Computed values

rhombohedral AuSn2Sb(10-10) slab (R-3m, rhombohedral), 7.3 Å thick film by OFR2 (remark: doubtful) → density of states within about 0.2 eV of the Fermi level 0.318 states/eV per atom
PtCu2 (I41/amd), (001) surface, 22.3 Å film by r²SCAN+SOC → density of states within about 0.2 eV of the Fermi level 0.497 states/eV per atom
orthorhombic Ta2NbWRu2(100) slab (Cmmm, orthorhombic), 6.7 Å thick film by HSE06 → density of states within about 0.2 eV of the Fermi level 0.564 states/eV per atom
PtAu4Cu5 (P4/mmm) by r²SCAN+rVV10+SOC → density of states within about 0.2 eV of the Fermi level 0.316 states/eV per atom